Q: What does LDA give for the (001) face of tetragonal Sc2GaN3 in I4/mmm, No. 139 (film thickness 6.6 Å) (remark: doubtful: it includes the strain energy of another functional's geometry)?
A: The specific surface energy is 1.3 J/m².

Q: What does r2SCAN give for a neutral Ta vacancy in L12 TaCo3 in Pm-3m (32-atom cell, Co-rich)?
A: The defect formation enthalpy ΔHf is 2.0 eV.

Q: What does MACE-MPA-0 (machine-learned potential) give for trigonal Au5CuSn6 in P-3m1, No. 164?
A: The lowest zone-center optical phonon frequency (negative if imaginary) is 24.33 1/cm.

Task: estimate the GFN1-xTB (tight binding) result for hexagonal ordered W0.5Mo0.5Se2 in P-6m2, No. 187.
Answer: stiffness matrix element C44 10.25 GPa and ν_VRH 0.249